With DFT-r2SCAN, we obtain for U2RuGa8 (space group P4/mmm) a largest atomic moment of 2.21 μB, a magnetisation of 0.00 T, a size of the spin polarisation at Fermi level of 0.0 % and a lead of parallel spins over the best other order of -117 meV per magnetic atom.
Calculations on La5NiPb2 (space group I4/mcm) with DFT-r2SCAN yield a largest atomic moment of 0.35 μB, a magnetisation of 0.03 T, a size of the spin polarisation at Fermi level of 65 % and a lead of parallel spins over the best other order of 74 meV per magnetic atom.
With r2SCAN+U, we obtain for Zn2MnO3 (space group P31m) a largest atomic moment of 4.01 μB, a magnetisation of 0.00 T and a lead of parallel spins over the best other order of -81 meV per magnetic atom.
With r2SCAN+U, we obtain for hexagonal Mn(OH)Cl (space group #186) a largest atomic moment of 4.26 μB, a magnetisation of 0.00 T and a lead of parallel spins over the best other order of -2 meV per magnetic atom.
With r2SCAN+rVV10, we obtain for hexagonal BaFe(CN)3 (space group #176) (remark: the magnetic order is undecided) a largest atomic moment of 1.07 μB, a magnetisation of 0.00 T, a size of the spin polarisation at Fermi level of 0.0 % and a lead of parallel spins over the best other order of 0.0 meV per magnetic atom.
With DFT-r2SCAN, we obtain for tetragonal CsCrCl3 (space group #139) a largest atomic moment of 3.37 μB, a magnetisation of 0.00 T and a lead of parallel spins over the best other order of -63 meV per magnetic atom. In experiments on CsCrCl3 (phase not stated), the ordered moment is 3.2 μB (for Cr, neutron diffraction).
Calculations on triclinic FeThI5Br (space group #1) with r2SCAN+U yield a largest atomic moment of 3.66 μB, a magnetisation of 0.00 T and a lead of parallel spins over the best other order of -1 meV per magnetic atom.
With DFT-PBE, we obtain for orthorhombic AgCrOF2 (space group #51) a largest atomic moment of 2.17 μB, a magnetisation of 0.00 T, a size of the spin polarisation at Fermi level of 0.0 % and a lead of parallel spins over the best other order of -160 meV per magnetic atom.